(2×2)-O_fcc/Ir(111) at θ_O = 0.25, N atom (in C10H28N5Ta; bonded to H, 2 C and Ta) of reacted Ta(NMe2)5 (split into C10H28N5Ta (on Ir and O) and 2 × H (on Ir)), adsorbate coverage of 0.98 per nm² by RPBE ΔSCF on r²SCAN+rVV10 geometries (remark: not checked against measurements; other products may be lower) -> core-level N 1s binding-energy shift (relative to N bonded to 2 C and Ta in gaseous Ta(NMe2)5, a mean over 5 such atoms, after adding the adsorbate-free surface's work function) 2.09 eV
the reaction W(C6H6)2(g) → W(s) + 2 C6H6(g) by r²SCAN+rVV10//rev-vdW-DF2 (remark: this method missed its lab check, putting depositions too far uphill) -> E_elec(products) − E_elec(reactants) -2.58 eV, Gibbs reaction energy at 200 °C, all gases at 1 bar each -3.31 eV, Gibbs reaction energy at 300 °C, all gases at 1 bar each -3.47 eV, Gibbs reaction energy at 400 °C, all gases at 1 bar each -3.62 eV
amorphous GaZnO_x (Ga/Zn = 1/5), Zn atom (bonded to 4 O; 3.42 Å from the defect) at an O vacancy holding two H (charge +2; as one H on metal and a hydroxyl; the missing O was bonded to 2 Ga and 1 Zn; nearest metals Ga at 1.7 Å, Zn at 2.0 Å, Ga at 2.9 Å, Zn at 3.0 Å and Ga at 3.3 Å) by LAK on r²SCAN geometries (remark: such values missed their lab check; a learned potential made the glass; the sign means little, as η is near 1) -> ⁶⁷Zn quadrupolar coupling constant C_Q 21.7 MHz
polar orthorhombic Hf0.5Zr0.5O2(111) thin film (space group Pca2_1) with platinum (111) top and bottom electrodes shorted together, 6 cation planes thick, ordered alloy, fcc Pt strained to fit the film, abrupt single-domain model, polarization counted from cubic fluorite, with 1/2 N added for each outermost cation at its top interface, polarized toward the top interface by PBEsol on r²SCAN+rVV10 geometries (remark: not checked against measurements; an electrode reconstructed) -> electric field in the film perpendicular to the interfaces (positive in the polarisation direction) -1.8 MV/cm